Computed values

RbCu2As4 (I4/mmm) by r2SCAN+rVV10 → net spin moment 0.00 μ_B/atom
pyroxene CaCoGe2O6 by r2SCAN+U → net spin moment 0.00 μ_B/atom
RbMnO2 (P21/m) by r2SCAN+rVV10 → net spin moment 0.00 μ_B/atom
Hf4CoP (P4/nbm) by r2SCAN → net spin moment 0.00 μ_B/atom
UHfTa2C4 (P63/mmc) by PBE → net spin moment 0.09 μ_B/atom
CsNi2Se2 (Cmmm) by r2SCAN → net spin moment 0.00 μ_B/atom
Be2AlF7 (C2/m) by r2SCAN → net spin moment 0.00 μ_B/atom
Re2BeB2 (Cmmm) by r2SCAN → net spin moment 0.00 μ_B/atom
NbNiPd (Imm2) by r2SCAN → net spin moment 0.00 μ_B/atom
Na2Ca2O3 (I41md) by PBE → net spin moment 0.00 μ_B/atom
Sc6Rh16Si7 (Fm-3m) by r2SCAN → net spin moment 0.00 μ_B/atom
Ba4Sr3Co2O10 (Immm) by r2SCAN → net spin moment 0.00 μ_B/atom
rock-salt BaS (Fm-3m) by r2SCANh → net spin moment 0.00 μ_B/atom
Na3Mn4Sb4 (I4mm) by r2SCAN → net spin moment 0.00 μ_B/atom
Mg2MnWO6 (P-1) by r2SCAN+U → net spin moment 0.00 μ_B/atom
NaAg4Mn2Cl12 (P2/m) by r2SCAN+U+rVV10 → net spin moment 0.37 μ_B/atom